First-principles data

RuCuZn (P4/nmm)
functional: DFT (r2SCAN)
wavelength at the reflectance minimum: 470 nm
dip reflectance: 61 %

Gd2Ag (I4/mmm)
functional: DFT (r2SCAN)
wavelength at the reflectance minimum: 670 nm
dip reflectance: 50 %

Ti2RhIr (Cmmm)
functional: DFT (r2SCAN)
wavelength at the reflectance minimum: 520 nm
dip reflectance: 51 %

Mg6RhSn2 (P-62m)
functional: DFT (r2SCAN)
wavelength at the reflectance minimum: 470 nm
dip reflectance: 59 %

Ba2AuZn4Ge3 (P-4m2)
functional: DFT (r2SCAN)
wavelength at the reflectance minimum: 720 nm
dip reflectance: 44 %

YScRh2 (P4/mmm)
functional: DFT (r2SCAN)
wavelength at the reflectance minimum: 450 nm
dip reflectance: 28 %

Sc6Au5 (Immm)
functional: DFT (r2SCAN)
wavelength at the reflectance minimum: 510 nm
dip reflectance: 29 %

SrMgZn2Ga (I4mm)
functional: DFT (r2SCAN)
wavelength at the reflectance minimum: 490 nm
dip reflectance: 51 %